First-principles data

[r2SCAN meta-GGA] TiAl4La4SrO15 in Cmmm: shear modulus μ = 136 GPa, Young's modulus = 335 GPa, Poisson's ratio σ = 0.23, mass per unit volume = 6.23 g/cm³, bulk modulus = 206 GPa, Ranganathan–Ostoja-Starzewski anisotropy index = 0.16
[r2SCAN meta-GGA] SnInBa2O6 in Fm-3m: unscreened Drude plasma energy = 1.83 eV, lowest plasmon energy ħω_pl = 1.24 eV, width of the transparent region above the plasmon frequency = 4.96 eV, opaque-surface solar absorptance α_sol = 79 %, VLT (10 nm film) = 97 %, average imaginary part of the interband relative permittivity (800–2500 nm) = 2.0
[r2SCAN meta-GGA] AlGaMgS4 in I-4: C16 = -2.5 GPa
[r2SCAN meta-GGA] Sn2PtSrGe in I4mm: electronic density of states at the Fermi level N(EF) = 0.26 per eV per atom
[r²SCAN+rVV10] TlFrS4 in P1: splitting of the top two valence bands = 0.28 eV
[r2SCAN meta-GGA] PtNi8LaCa2 in R-3m: occupation n_5d per Pt atom = 9.3, occupied Pt 5d band center relative to the Fermi level = -3.65 eV
[r2SCAN meta-GGA] GaZn2Pt3 in Cmmm: partial DOS of Pt 5d states at EF per eV and Pt atom = 0.15, partial DOS of Zn 3d states at EF per eV and Zn atom = 0.007, partial DOS of Ga 4s states at EF per eV and Ga atom = 0.045, partial DOS of Ga 4p states at EF per eV and Ga atom = 0.23
[r²SCAN+rVV10] NbCsOBr4 in C2: effective mass of electrons = 3.60 m_0
[r²SCAN+rVV10] Pb2Rb2Se2S in C2/m: density of states effective mass for electrons = 0.67 m_0, CB effective density of states at room temperature = 1.4e+19 cm⁻³, energy difference between the first and second conduction bands = 0.75 eV, effective mass of a hole (m*h) = 0.81 m_0, DOS effective mass m*_DOS (holes) = 2.1 m_0, hole effective density of states (Nv) at room temperature = 7.8e+19 cm⁻³
[r²SCAN+rVV10] Cs2LiCuCl6 in I4/mmm: m* of holes parallel to the (001) plane = 3.7 m_0, mh* along c = 1.8 m_0
[r²SCAN+rVV10] CaPt4Bi12 in Im-3 (remark: metallic, and in good metals electrons carry most of the heat): K/G = 4.25, longitudinal wave velocity = 2.97 km s⁻¹, transverse speed of sound = 1.26 km s⁻¹, average sound velocity = 1.42 km s⁻¹, Debye temperature θD = 138 K, minimum lattice thermal conductivity = 0.33 W/(m K)
[r²SCAN+rVV10] AgBa6N2 in C2/m: average volume per atom = 42 Å³/atom
[r2SCAN meta-GGA] TiMn2P12 in C2/c: spontaneous magnetization = 0.025 T, spin polarization P at the Fermi energy = 0.0 %
[r2SCAN meta-GGA] Ti3Cr2Ge3 in P63/mcm: ρλ along the worst axis = 35.8 ×10⁻¹⁶ Ω m²
[r²SCAN+rVV10] C8H11N3O4Zn in P-1: effective mass of electrons = 15.00 m_0
[r2SCAN meta-GGA] Al2ZnSiO6 in C2/c: average volume per atom = 15 Å³/atom